- monoclinic ZrO<sub>2</sub>(-111), hydroxylated (4.5 bridging OH per nm²), tricarbonyl(trimethylenemethane)ruthenium adsorbed on a full inhibitor layer of butanethiol (bound by BuSH + OH* → C4H9S* + H2O; 3.0 per nm²), less one molecule per cell,, 1.33 nm² cell, gas at 10 Pa: transition-state theory on rev-vdW-DF2//r2SCAN+rVV10 (remark: not checked against measurements; with estimated vibrations) base-10 logarithm of the equilibrium fractional coverage of the intact adsorbate at 250 °C, without reactions -6.3
- a-SiO<sub>2</sub> slab with 4.1 surface OH per nm², tetrakis(dimethylamido)hafnium adsorbed on a full inhibitor layer of butylphosphonic acid (bound by BuPO3H2 + OH* → PC4H10O3* + H2O; 3.4 per nm²), 1.45 nm² cell, gas at 10 Pa: transition-state theory on r2SCAN+rVV10 (remark: not checked against measurements; one patch of a glass that a learned potential made; the slab has a lower form; with estimated vibrations) base-10 logarithm of the equilibrium fractional coverage of the intact adsorbate at 250 °C, without reactions -9.6